We ran r²SCAN+U on GdAlTiO5 [Pbam] and found that its bulk elastic modulus is 187 GPa.

When CsRbC2O4 (130) [P2_1/c, no. 14] is calculated with r²SCAN+rVV10, the surface energy is 0.33 J/m2.

We ran r²SCAN on SnGeTe2 [R3m] and found that its V/N is 30.5 Å^3/atom.

When a B substitutional on Si in SrSiN2 [P2_1/c, no. 14] is calculated with r²SCAN, against HSE06's band edges, the dopant acceptor level above the VBM is 0.91 eV and the depth ΔE of the deepest defect level from the closer of Ec and Ev is 0.91 eV.

When SrCa2MoO6 [P-1, no. 2] is calculated with r²SCANh, the computed direct band gap is 3.76 eV, the theoretical density is 4.15 g/cc and the ΔE vs. competing phases is 58 meV/atom.

When Fe3Ni3In2N2 [R-3m, no. 166] is calculated with r²SCAN, the theoretical density is 8.54 g/cc, the ΔE vs. competing phases is 87 meV/atom, the E_coh is 4.32 eV/atom and the electronic density of states at the Fermi level N(EF) is 0.22 per eV per atom.

When Ti4WC4N [P6_3/mmc, no. 194] is calculated with r²SCAN, the formation enthalpy is -1.04 eV/atom.

We ran HSE06 on MgZn2O3 [P6_3mc, no. 186] and found that its V/N is 11.9 Å^3/atom.